Simulation summary

Formula	Symmetry	Case	Functional	Remark	Result	measured
SrAg$_2$GaS$_4$	-	(100)-cut slab, about 10 Å thick (on the ordered crystal's own axes)	PBEsol	-	N(E) within ~0.2 eV of E$_F$ 0.419 states/eV per atom	-
WMo$_2$Ge$_6$	#69	-	r2SCAN	-	cell parameter a 4.697 Å; b-axis lattice constant 8.187 Å; unit-cell parameter c 14.09 Å; theoretical density 9.947 g/cm³; average nearest-neighbor distance 2.665 Å; smallest interatomic separation 2.651 Å	-
RbKScSbTe$_4$	#10	-	PET-OMAD-S+D3(BJ) (machine-learned potential)	-	volume 32.1 Å^3/atom	-
Zn$_2$Ge$_2$SbP$_3$	#5	-	PBEsol	doubtful	average electronic part of the relative permittivity 15.07; directionally averaged long-wavelength refractive index 3.881	-
Ca$_2$Pt$_4$Zn$_3$Sn	#115	neutral Ca vacancy, 30-atom cell	r2SCAN	-	N(E) within ~0.4 eV of E$_F$ 0.341 states/eV per atom	-
RbO$_3$ (010)	#14	11.3 Å film	PBEsol	-	VBM depth below vacuum 4.04 eV	-
CsCl-type KF	-	O atom occupying a F lattice site, 1 in 16	LDA	-	total magnetic moment per cell 1 μ_B; maximum site-projected spin moment 0.923 μ_B	-
LuScNb$_2$O$_8$	#3	-	r2SCAN	-	E$_f$ -3.43 eV per atom	-
CaMgP$_2$Se$_6$	#146	isolated sheet, 1 layer	r²SCAN+D3(BJ)	-	electron affinity χ 3.98 eV	-
Y$_7$Rh$_3$	#186	Zr atom occupying an Y lattice site (site 1 of 3), 1 in 28	r2SCAN	-	N(E) within ~0.4 eV of E$_F$ 1.057 states/eV per atom	-
SnS (001)	#129	17.2 Å film	HSE06	-	electron affinity χ 3.28 eV	SnS (Pnma): electron affinity 3.65 eV (single crystal, 300 K, XPS and IPES)
MgGeAs$_2$	#122	Cu atom occupying a Mg lattice site, 1 in 8	PBEsol	-	calculated widest gap in the density of states around E$_F$ 0.514 eV; calculated gap between the highest occupied and lowest unoccupied levels 0.000 eV	-
fergusonite CeNbO$_4$ (010)	-	5.6 Å film	r2SCAN	-	electron affinity χ 3.74 eV	-
AgAlS2	P3m1	Ca substituting for Ag, 25% Ca	PBEsol	-	optical reflectivity at a wavelength of 589 nm 18.98 %; refractive index n (λ = 589 nm) 2.523; Im(ñ) at 589 nm 0.211; refractive index n (λ = 193 nm) 2.255; Im(ñ) at 193 nm 2.088	-
Sn3PtS4Se4	P3m1	Al substituting for Sn (site 1 of 3), 1 in 9	HSE06	doubtful: the k-mesh, or the interpolation on it, may be too coarse	calculated widest gap in the density of states around E$_F$ 0.701 eV	-
TiRhAs	-	(110) film, about 8 Å thick (on the ordered crystal's own axes), with Sb for the outermost As	HSE03	-	VBM depth below vacuum 4.33 eV	-
TaIr$_4$Al$_5$	#123	-	optB88-vdW	-	N(E) within ~0.4 eV of E$_F$ 0.274 states/eV per atom	-
Mg4Rh2Ag3	P-3m1	-	r2SCAN	-	cell parameter a 4.455 Å; unit-cell parameter c 8.502 Å	-
ordered SnS$_{1.5}$Se$_{0.5}$	#8	As atom occupying a S lattice site (site 3 of 3), 8.33% As	r²SCAN+D3(BJ)	-	total magnetic moment per cell 1.002 μ_B; maximum site-projected spin moment 0.246 μ_B	-
WMoCrC$_3$	#174	Ti atom occupying a Cr lattice site, 1 in 6	r2SCAN	-	substitution energy E$_{sub}$ -0.66 eV	-
CsAuH$_3$ (100)	#139	6.2 Å film	PBEsol	-	electron affinity χ 1.88 eV	-
SnSi$_4$C$_2$Ge$_3$ (100)	#44	7.0 Å film	r2SCAN	-	electron affinity χ 4.55 eV	-
K₂RbH₂F	I4/mmm	(001) surface plane, d_slab = 8.4 Å	LDA	-	calculated VBM–CBM gap 3.15 eV	-
In3Al3As2Sb4	Cm	-	PBEsol	-	G$_{VRH}$ 25.11 GPa; Hill-averaged Young's modulus 64.65 GPa; ν (Hill average) 0.287; empirically predicted hardness H$_V$ 3.791 GPa	-